Relaxed structures from a DFT study of interstitial O near the interface of amorphous ZrO2 on amorphous Al2O3

They can include metastable forms and reference structures, such as a clean host or a free molecule. Learned potentials proposed many of the starting structures, and made any amorphous part.

A periodic cell (Al52O159Zr40, charge -2), relaxed in r2SCAN:
251
Lattice="11 0 0 0 11 0 0 0 23.5601" pbc="T T T"
Al 1.26 1.734 0.005
O 6.633 2.639 0.019
Al 7.6 5.659 0.024
O 0.648 4.739 0.083
Al 3.135 7.292 0.13
Zr 4.624 2.243 0.44
O 6.791 7.184 0.51
Zr 1.263 9.764 0.532
O 2.497 0.449 0.585
O 9.731 3.018 0.564
O 3.593 5.595 0.577
Zr 8.238 1.696 0.826
O 9.64 7.915 1.1
Zr 7.835 8.863 1.082
Zr 4.447 10.061 1.09
O 1.582 7.709 1.276
O 4.275 7.883 1.499
O 8.525 10.842 1.506
O 7.322 5.006 1.669
O 0.988 2.13 1.776
Zr 5.294 5.913 1.886
O 6.208 9.827 1.903
O 4.953 3.712 1.959
O 4.447 1.099 2.079
Zr 10.94 3.977 2.156
O 10.06 5.795 2.349
O 0.426 9.84 2.376
O 7.058 1.657 2.642
O 3.049 9.943 2.603
Zr 2.184 0.856 2.847
Zr 10.491 8.091 2.951
O 1.6 4.41 3.09
Zr 2.849 7.978 3.23
O 8.42 8.938 3.157
Zr 8.278 5.356 3.433
O 3.865 6.22 3.386
O 6.598 6.737 3.418
Zr 7.426 10.791 3.512
Zr 5.3 2.479 3.583
O 9.476 3.586 3.63
O 1.124 7.09 3.951
O 9.117 0.729 4.235
O 3.393 1.736 4.195
O 6.931 3.904 4.265
O 1.086 0.781 4.538
O 9.358 7.021 4.473
O 6.026 9.582 4.515
Zr 2.695 4.97 4.595
O 4.46 3.993 4.705
Zr 7.438 7.955 4.911
O 10.898 9.032 4.936
Zr 8.377 2.499 5.051
O 3.354 8.492 5.103
O 6.525 1.426 5.172
Zr 10.452 10.854 5.528
O 1.811 3.397 5.671
O 7.51 5.975 5.749
O 8.433 9.688 5.689
Zr 0.078 7.173 5.84
Zr 5.835 4.765 6.049
Zr 2.411 1.438 6.078
O 1.685 5.904 6.156
Zr 4.758 9.428 6.158
O 4.211 0.404 6.283
O 10.08 2.001 6.31
O 10.213 5.37 6.445
O 4.214 5.969 6.516
O 7.754 3.49 6.747
O 6.451 8.279 6.685
O 1.379 10.864 6.833
O 4.872 3.209 7.205
Zr 0.718 4.14 7.218
Zr 5.81 1.365 7.45
O 1.034 8.038 7.444
Zr 8.463 5.306 7.599
Zr 7.857 9.563 7.636
O 9.973 10.445 7.569
O 7.82 0.775 7.661
Zr 2.881 6.875 7.746
O 1.577 2.353 7.942
O 8.986 7.538 7.852
O 3.71 8.74 7.988
O 5.841 10.328 7.972
O 6.411 5.25 8.063
Zr 9.561 1.597 8.263
O 10.003 3.742 8.443
Zr 0.758 9.843 8.452
O 1.56 5.411 8.564
O 3.91 0.967 8.831
Zr 5.081 4.121 9.075
O 6.14 2.333 9.291
O 4.104 6.009 9.445
O 0.023 0.734 9.54
Zr 4.305 10.055 9.546
O 8.619 5.59 9.622
O 8.487 9.505 9.629
Zr 2.234 1.747 9.802
O 3.202 3.622 9.844
Zr 9.446 7.505 9.926
O 2.184 10.396 9.874
O 8.954 2.167 10.139
O 5.83 8.492 10.142
O 0.088 8.691 10.054
O 2.314 7.395 10.261
Zr 2.107 5.328 10.533
O 0.814 3.679 10.632
Zr 9.635 4.055 10.611
O 5.78 10.943 10.728
O 5.603 4.002 11.124
O 10.696 6.066 11.072
Zr 4.513 7.259 11.053
Zr 7.272 9.653 11.217
Zr 5.67 1.864 11.273
Zr 10.143 0.853 11.481
O 3.727 1.551 11.47
O 3.704 9.088 11.465
O 8.439 7.856 11.603
Zr 1.571 8.953 11.562
O 1.285 1.414 11.776
O 8.134 0.432 11.961
O 8.254 4.417 12.135
O 3.291 5.914 12.202
O 6.194 6.571 12.194
O 10.191 2.728 12.302
Al 6.548 4.846 12.274
O 10.907 10.084 12.284
Al 0.899 3.15 12.359
Al 10.81 6.271 12.847
Al 2.743 1.199 12.927
O 1.161 7.449 13.02
O 6.375 2.038 13.136
Al 7.577 7.343 13.124
O 0.754 4.788 13.151
O 7.019 9.099 13.192
O 2.091 10.417 13.345
O 2.244 2.885 13.528
Al 8.042 1.322 13.588
O 9.141 6.286 13.649
Al 2.776 6.568 13.8
O 4.183 0.609 13.913
O 9.79 0.717 13.853
O 6.671 4.694 14.027
Al 0.299 10.643 14.031
Al 8.441 4.531 14.1
O 3.55 8.164 14.141
Al 3.524 9.96 14.401
O 8.627 2.804 14.484
Al 5.558 1.368 14.716
O 4.415 5.902 14.683
O 7.084 0.382 14.798
Al 1.556 4.025 14.825
O 6.809 7.34 14.913
Al 6.903 9.623 14.876
O 0.868 1.151 15.027
Al 10.224 2.088 15.055
O 1.983 5.764 15.225
Al 4.923 7.558 15.198
Al 5.463 4.669 15.286
O 10.826 3.804 15.382
O 5.195 9.465 15.402
O 10.813 9.622 15.387
O 5.219 2.937 15.503
O 8.264 9.139 15.892
O 2.928 10.594 15.947
O 8.424 5.196 15.954
Al 8.227 7.269 16.106
Al 2.182 1.219 16.216
O 2.356 3.084 16.161
O 10.021 7.033 16.281
O 9.687 1.206 16.507
Al 10.208 5.11 16.549
Al 9.349 10.41 16.558
O 5.191 0.79 16.733
Al 0.058 8.419 16.656
O 4.376 7.474 16.877
O 5.911 4.888 17.045
Al 2.191 6.149 16.976
Al 4.378 10.23 17.056
Al 5.487 2.424 17.213
O 1.622 7.841 17.313
O 0.691 5.344 17.447
O 7.229 2.738 17.528
Al 7.67 4.525 17.477
O 7.36 7.167 17.679
Al 8.595 1.664 17.788
O 10.399 9.685 17.821
O 8.074 10.98 17.843
O 2.514 1.442 17.926
Al 2.576 3.289 17.944
O 9.525 4.106 17.979
O 3.2 5.118 18.001
Al 5.655 7.684 18.03
O 5.666 9.457 18.183
O 3.083 10.033 18.388
O 4.43 3.099 18.462
Al 4.907 4.944 18.591
Al 2.192 8.623 18.816
Al 7.077 10.146 18.985
O 1.156 3.446 19.094
Al 0.13 4.935 19.128
O 9.797 6.599 19.053
O 7.623 5.003 19.213
O 5.312 6.568 19.322
O 9.19 1.964 19.398
Al 8.061 6.822 19.39
Al 2.752 0.465 19.467
Al 10.754 10.313 19.47
O 7.853 8.748 19.72
O 0.937 0.556 19.811
Al 8.804 3.744 19.791
O 0.701 8.865 19.784
O 1.202 6.176 19.942
O 3.099 7.951 20.123
Al 10.904 7.35 20.155
O 6.792 0.386 20.301
O 2.79 2.018 20.449
Al 1.026 2.268 20.405
O 5.261 4.417 20.385
O 10.213 4.301 20.691
O 9.572 10.687 20.688
Al 8.389 1.156 20.829
Al 3.924 3.274 20.753
O 3.825 10.643 20.758
Al 2.665 6.387 20.964
O 7.874 2.949 21.114
Al 5.668 6.048 21.15
O 7.265 6.849 21.109
O 2.918 4.621 21.404
Al 7.351 8.581 21.422
Al 4.027 8.851 21.385
Al 5.364 0.214 21.467
O 10.038 7.181 21.588
O 5.75 9.313 21.587
O 5.056 2.242 21.678
Al 6.436 3.376 21.932
O 4.316 6.98 21.907
O 0.503 2.573 22.075
O 1.842 6.663 22.528
Al 9.796 10.416 22.481
O 8.579 0.868 22.57
Al 10.31 3.932 22.57
O 6.279 5.001 22.583
O 8.318 9.286 22.696
O 0.024 9.025 22.784
O 9.229 5.341 23.098
O 3.212 9.051 23.058
O 5.2 0.315 23.242
Al 2.402 4.69 23.155
Zr 10.802 6.869 23.299
O 0.099 0.355 23.35
O 2.785 2.953 23.464

A periodic cell (Al52O159Zr40, charge +1, net moment 1 μB), relaxed in r2SCAN:
251
Lattice="11 0 0 0 11 0 0 0 23.5601" pbc="T T T"
Al 3.261 7.135 0.099
O 0.686 4.504 0.178
Zr 10.998 6.545 0.168
Zr 4.623 2.236 0.437
Zr 1.095 9.46 0.393
O 7.071 7.221 0.506
O 2.311 0.135 0.593
O 9.59 3.068 0.574
O 3.708 5.414 0.575
Zr 8.11 1.757 0.832
O 10.079 8.274 1.06
Zr 8.014 8.885 1.085
Zr 4.471 9.969 1.062
O 1.638 7.545 1.289
O 4.36 7.767 1.43
O 8.573 10.909 1.456
O 7.428 4.961 1.585
O 0.858 1.926 1.696
O 6.295 9.786 1.791
Zr 5.344 5.775 1.873
O 4.332 1.057 2.01
O 4.996 3.656 2.01
O 10.184 5.843 2.118
Zr 10.999 3.783 2.18
O 0.757 9.802 2.409
O 6.955 1.597 2.611
O 3.334 9.854 2.747
Zr 2.089 0.58 2.787
O 1.622 4.316 3.073
Zr 10.642 8.047 3.058
O 8.494 8.919 3.138
Zr 2.968 7.913 3.27
Zr 8.288 5.326 3.378
O 3.941 6.133 3.388
O 6.651 6.688 3.376
Zr 7.426 10.763 3.465
Zr 5.187 2.372 3.597
O 9.494 3.59 3.603
O 1.242 7.048 3.921
O 3.314 1.572 4.144
O 9.069 0.724 4.239
O 6.942 3.91 4.225
O 9.382 6.941 4.406
O 0.993 0.734 4.498
O 6.049 9.555 4.479
Zr 2.655 4.987 4.609
O 4.4 3.899 4.704
Zr 7.447 7.927 4.886
Zr 8.356 2.502 5.046
O 10.901 8.959 4.964
O 6.484 1.437 5.179
O 3.428 8.351 5.203
Zr 10.421 10.819 5.533
O 1.802 3.385 5.645
O 7.492 5.976 5.734
O 8.476 9.643 5.672
Zr 2.365 1.414 5.992
Zr 5.81 4.739 5.985
O 1.549 5.905 6.15
Zr 10.858 7.132 6.056
Zr 4.778 9.445 6.162
O 4.174 0.419 6.334
O 10.059 1.991 6.305
O 10.141 5.162 6.307
O 4.121 5.876 6.466
O 7.661 3.455 6.735
O 6.495 8.308 6.686
O 1.352 10.847 6.804
O 4.842 3.241 7.199
Zr 0.698 4.099 7.191
Zr 5.793 1.424 7.428
O 1.06 8.094 7.426
Zr 8.453 5.242 7.559
Zr 2.833 6.921 7.63
Zr 7.837 9.67 7.597
O 9.971 10.446 7.589
O 7.821 0.794 7.655
O 9.335 7.329 7.67
O 1.582 2.322 7.934
O 6.381 5.324 8
O 3.74 8.752 7.978
O 5.849 10.363 7.961
Zr 9.59 1.593 8.269
O 9.984 3.734 8.448
O 1.514 5.435 8.519
Zr 0.809 9.873 8.453
O 4.039 1.016 8.962
Zr 5.057 4.226 9.018
O 6.198 2.465 9.226
O 0.049 0.72 9.542
O 3.998 6.145 9.45
O 8.473 9.318 9.527
Zr 4.349 10.023 9.548
O 8.575 5.593 9.598
Zr 2.256 1.768 9.805
O 3.195 3.68 9.784
Zr 9.462 7.433 9.911
O 2.233 10.436 9.871
O 8.966 2.144 10.143
O 2.003 7.505 10.074
O 5.89 8.496 10.14
O 0.111 8.665 10.087
Zr 2.059 5.331 10.461
O 0.835 3.68 10.631
Zr 9.613 4.046 10.62
O 5.803 10.93 10.797
Zr 5.607 1.898 11.087
O 5.568 4.121 11.065
O 10.693 6.041 11.067
Zr 4.721 7.179 11.087
Zr 7.346 9.65 11.218
O 3.687 8.916 11.355
Zr 10.203 0.879 11.482
O 3.699 1.669 11.486
O 8.515 7.867 11.625
Zr 1.569 8.99 11.633
O 1.297 1.44 11.79
O 8.226 0.371 11.95
O 8.282 4.437 12.144
O 3.202 6.08 12.092
O 6.294 6.532 12.223
O 10.2 2.76 12.282
Al 6.573 4.77 12.299
O 10.956 10.113 12.297
Al 0.909 3.185 12.38
Al 2.75 1.244 12.944
O 6.464 2.161 12.915
Al 10.802 6.28 12.852
O 1.129 7.489 13.014
O 0.756 4.814 13.176
Al 7.631 7.357 13.158
O 6.991 9.098 13.173
O 2.133 10.467 13.382
Al 8.117 1.38 13.517
O 2.24 2.912 13.563
O 9.158 6.303 13.678
O 4.248 0.648 13.839
O 9.835 0.769 13.837
Al 2.769 6.624 13.779
O 6.662 4.639 14.058
O 3.561 8.218 14.13
Al 0.325 10.693 14.065
Al 8.445 4.571 14.163
Al 5.613 1.571 14.393
O 8.66 2.84 14.458
Al 3.587 10.025 14.452
O 4.416 5.904 14.57
O 7.025 0.503 14.695
Al 6.86 9.738 14.831
Al 1.564 4.084 14.857
O 6.807 7.308 14.908
O 0.858 1.191 15.092
Al 10.231 2.135 15.094
O 2.001 5.83 15.226
Al 4.936 7.563 15.161
Al 5.412 4.662 15.284
O 5.199 9.501 15.425
O 10.808 9.633 15.363
O 5.178 2.877 15.507
O 10.846 3.856 15.459
O 8.221 9.196 15.812
O 8.45 5.217 15.964
O 3.025 10.751 15.971
Al 8.199 7.342 16.112
O 2.388 3.153 16.186
Al 2.168 1.298 16.274
O 9.968 7.118 16.387
O 9.591 1.225 16.474
Al 9.322 10.427 16.52
Al 10.244 5.213 16.589
Al 0.076 8.476 16.673
O 4.344 7.373 16.822
O 5.849 4.917 17.038
Al 2.29 6.284 16.966
Al 4.35 10.291 17.18
O 5.238 0.77 17.325
Al 5.46 2.438 17.265
O 1.668 7.963 17.293
O 7.208 2.846 17.404
Al 7.635 4.63 17.471
O 0.711 5.589 17.49
Al 8.418 1.626 17.697
O 7.359 7.155 17.689
O 10.372 9.749 17.777
O 8.001 10.934 17.799
O 2.422 1.513 17.989
Al 2.552 3.382 17.963
O 3.214 5.193 18.021
Al 5.613 7.63 17.999
O 9.6 4.375 18.101
O 5.578 9.36 18.201
O 3.025 10.06 18.431
O 4.391 3.157 18.563
Al 4.899 4.978 18.625
Al 2.1 8.671 18.876
Al 6.95 10.172 18.946
O 1.223 3.694 19.09
Al 0.123 5.117 19.147
O 7.574 5.047 19.223
O 8.912 2.076 19.28
O 5.304 6.588 19.364
Al 10.641 10.348 19.425
Al 2.768 0.521 19.496
O 0.216 1.196 19.512
Al 7.979 6.878 19.464
O 9.713 6.659 19.692
O 0.543 8.832 19.717
O 7.698 8.77 19.737
Al 8.808 3.816 19.775
O 1.099 0.14 20.139
O 1.106 6.204 20.195
O 2.992 7.944 20.196
O 6.69 0.395 20.286
Al 0.881 2.627 20.449
O 2.629 2.057 20.469
O 5.298 4.421 20.451
Al 3.919 3.211 20.614
Al 10.955 7.476 20.609
O 9.388 10.744 20.584
Al 8.233 1.275 20.735
O 10.349 4.041 20.716
O 3.786 10.657 20.789
Al 2.658 6.316 21.031
O 7.877 3.08 21.153
Al 5.663 6.059 21.194
O 7.248 6.882 21.197
O 2.938 4.524 21.386
Al 7.237 8.624 21.442
Al 3.946 8.879 21.397
Al 5.303 0.264 21.479
O 5.036 2.208 21.596
O 5.659 9.323 21.713
Al 6.354 3.447 21.859
O 4.282 6.944 21.945
O 0.434 2.403 22.19
O 0 8.034 22.294
Al 9.489 10.591 22.332
O 8.419 0.975 22.508
Al 10.294 3.802 22.604
O 6.293 5.048 22.628
O 8.372 9.254 22.627
O 1.912 6.351 22.686
O 9.376 5.447 22.911
O 3.087 8.924 23.054
O 0.007 10.929 23.117
Al 2.453 4.543 23.155
O 5.121 0.334 23.254
Al 1.266 1.519 23.52
O 6.56 2.685 23.518
O 2.747 2.774 23.471
Al 7.704 5.676 23.498

A periodic cell (Al52O159Zr40, charge +1, net moment 1 μB), relaxed in r2SCAN:
251
Lattice="11 0 0 0 11 0 0 0 23.5601" pbc="T T T"
Al 3.209 7.196 0.089
O 0.694 4.552 0.154
Zr 10.959 6.562 0.208
Zr 4.633 2.237 0.421
O 9.645 3.075 0.535
O 7.017 7.232 0.521
Zr 1.15 9.616 0.501
O 2.37 0.243 0.637
O 3.63 5.48 0.564
Zr 8.174 1.742 0.793
O 10.049 8.274 1.047
Zr 7.986 8.906 1.069
Zr 4.473 9.995 1.066
O 1.606 7.624 1.28
O 4.336 7.8 1.432
O 8.579 10.909 1.503
O 7.42 4.987 1.6
O 0.906 2.005 1.741
O 6.29 9.809 1.806
Zr 5.322 5.828 1.858
O 4.392 1.084 2.028
O 4.991 3.696 1.973
O 10.204 5.863 2.108
Zr 10.993 3.822 2.185
O 0.7 9.887 2.47
O 7.008 1.636 2.614
O 3.285 9.885 2.724
Zr 2.132 0.67 2.83
O 1.605 4.365 3.097
Zr 10.618 8.105 3.062
O 8.489 8.927 3.14
Zr 2.954 7.941 3.279
Zr 8.264 5.341 3.391
O 3.924 6.161 3.376
O 6.627 6.703 3.384
Zr 7.442 10.794 3.462
Zr 5.235 2.422 3.573
O 9.496 3.618 3.604
O 1.221 7.099 3.923
O 3.361 1.623 4.168
O 6.945 3.921 4.228
O 9.097 0.738 4.252
O 9.382 6.954 4.4
O 1.034 0.778 4.54
O 6.055 9.569 4.483
Zr 2.67 5.004 4.619
O 4.424 3.94 4.688
Zr 7.447 7.95 4.884
Zr 8.373 2.514 5.046
O 10.893 8.981 4.986
O 6.508 1.448 5.173
O 3.431 8.376 5.196
Zr 10.447 10.844 5.54
O 1.835 3.401 5.664
O 7.495 5.986 5.732
O 8.479 9.66 5.676
Zr 2.402 1.435 6.032
Zr 5.813 4.756 5.993
Zr 10.861 7.139 6.046
O 1.549 5.919 6.149
Zr 4.791 9.45 6.165
O 4.203 0.421 6.327
O 10.072 2.018 6.314
O 10.139 5.169 6.306
O 4.12 5.892 6.47
O 7.661 3.463 6.735
O 6.504 8.314 6.691
O 1.384 10.858 6.827
O 4.839 3.239 7.193
Zr 0.694 4.105 7.185
Zr 5.812 1.429 7.416
O 1.06 8.096 7.429
Zr 8.455 5.248 7.564
Zr 2.828 6.923 7.645
Zr 7.849 9.677 7.598
O 9.986 10.459 7.588
O 7.836 0.803 7.657
O 9.336 7.331 7.675
O 1.572 2.331 7.941
O 6.379 5.322 8.01
O 3.745 8.753 7.981
O 5.86 10.372 7.964
Zr 9.603 1.601 8.275
O 9.982 3.743 8.454
O 1.513 5.43 8.521
Zr 0.815 9.873 8.457
O 4.016 1.008 8.942
Zr 5.053 4.214 9.021
O 6.189 2.454 9.228
O 3.997 6.137 9.455
O 8.485 9.322 9.53
Zr 4.349 10.025 9.547
O 0.055 0.721 9.551
O 8.574 5.592 9.605
Zr 2.253 1.76 9.807
O 3.193 3.675 9.791
Zr 9.467 7.43 9.91
O 2.232 10.427 9.884
O 8.972 2.143 10.149
O 2.009 7.498 10.072
O 5.893 8.491 10.14
O 0.119 8.656 10.091
Zr 2.056 5.323 10.466
O 0.831 3.671 10.634
Zr 9.613 4.044 10.626
O 5.808 10.928 10.786
Zr 5.614 1.892 11.101
O 5.566 4.105 11.07
O 10.693 6.033 11.07
Zr 4.717 7.177 11.087
Zr 7.347 9.642 11.214
O 3.692 8.915 11.36
Zr 10.203 0.875 11.488
O 3.703 1.651 11.482
O 8.515 7.858 11.622
Zr 1.574 8.983 11.636
O 1.299 1.432 11.796
O 8.226 0.364 11.949
O 3.202 6.074 12.095
O 8.274 4.417 12.151
O 6.291 6.523 12.22
O 10.203 2.752 12.298
Al 6.566 4.764 12.301
O 10.956 10.105 12.299
Al 0.914 3.174 12.382
Al 2.753 1.231 12.942
O 6.461 2.134 12.932
Al 10.8 6.272 12.856
O 1.125 7.481 13.02
O 0.769 4.811 13.169
Al 7.63 7.345 13.152
O 6.997 9.088 13.17
O 2.136 10.446 13.376
Al 8.108 1.349 13.527
O 2.249 2.905 13.563
O 9.15 6.285 13.674
O 4.25 0.631 13.836
O 9.827 0.745 13.849
Al 2.758 6.607 13.784
O 6.649 4.619 14.057
O 3.561 8.195 14.13
Al 0.326 10.674 14.067
Al 8.434 4.542 14.159
Al 5.618 1.537 14.412
Al 3.591 10.004 14.443
O 8.64 2.809 14.474
O 4.404 5.874 14.583
O 7.025 0.466 14.704
Al 6.863 9.698 14.839
Al 1.552 4.075 14.85
O 6.801 7.303 14.898
O 0.868 1.181 15.069
Al 10.226 2.111 15.09
O 1.983 5.816 15.236
Al 4.925 7.535 15.168
Al 5.403 4.628 15.289
O 10.826 3.836 15.425
O 5.195 9.478 15.43
O 10.817 9.62 15.376
O 5.196 2.841 15.532
O 8.229 9.172 15.827
O 8.424 5.197 15.96
O 3.03 10.745 15.955
Al 8.195 7.307 16.106
Al 2.184 1.301 16.241
O 2.375 3.161 16.187
O 9.976 7.065 16.361
O 9.634 1.206 16.5
Al 9.318 10.409 16.545
Al 10.219 5.164 16.585
Al 0.056 8.437 16.663
O 4.324 7.346 16.829
O 5.841 4.868 17.044
Al 2.244 6.208 16.988
Al 4.345 10.29 17.17
O 5.253 0.748 17.334
Al 5.476 2.417 17.303
O 1.622 7.88 17.316
O 7.228 2.802 17.502
Al 7.633 4.589 17.474
O 0.701 5.433 17.499
O 7.315 7.153 17.661
Al 8.501 1.63 17.759
O 10.359 9.689 17.797
O 8.019 10.946 17.817
O 2.466 1.506 17.949
Al 2.529 3.35 17.98
Al 5.589 7.629 17.995
O 9.545 4.273 18.059
O 3.181 5.158 18.082
O 5.553 9.357 18.204
O 2.983 10.045 18.395
O 4.397 3.147 18.585
Al 4.902 4.964 18.639
Al 2.136 8.627 18.845
Al 6.934 10.177 18.934
O 1.126 3.48 19.127
Al 0.09 4.951 19.159
O 7.548 5.038 19.212
O 9.101 2.016 19.342
O 5.313 6.584 19.363
O 9.671 6.688 19.392
Al 7.927 6.877 19.422
Al 10.69 10.339 19.422
Al 2.687 0.479 19.461
O 7.686 8.773 19.72
O 0.866 0.57 19.792
Al 8.758 3.787 19.773
O 0.636 8.885 19.763
O 1.093 6.168 20.082
O 3.017 7.909 20.161
O 6.7 0.385 20.292
Al 10.895 7.414 20.313
Al 0.983 2.266 20.404
O 2.735 1.993 20.475
O 5.288 4.436 20.47
Al 3.932 3.226 20.626
O 9.451 10.741 20.576
O 10.188 4.248 20.72
Al 8.276 1.216 20.758
O 3.737 10.624 20.764
Al 2.614 6.324 21.002
O 7.81 2.998 21.083
Al 5.65 6.076 21.208
O 7.25 6.889 21.192
O 2.918 4.556 21.383
Al 7.239 8.644 21.43
Al 3.932 8.868 21.393
Al 5.271 0.249 21.451
O 5.029 2.22 21.626
O 5.643 9.323 21.673
Al 6.355 3.438 21.868
O 4.258 6.962 21.956
O 10.415 7.738 22.017
O 0.454 2.475 22.096
O 10.966 9.067 22.301
Al 9.653 10.514 22.338
O 8.536 0.943 22.512
Al 10.304 3.859 22.54
O 6.289 5.045 22.637
O 1.816 6.505 22.623
O 8.306 9.332 22.645
O 9.354 5.46 22.972
Al 2.442 4.564 23.141
O 3.098 8.984 23.068
O 5.109 0.328 23.233
O 0.053 0.176 23.266
Al 1.24 1.606 23.54
O 6.593 2.664 23.52
O 2.75 2.812 23.465
Al 7.683 5.694 23.517
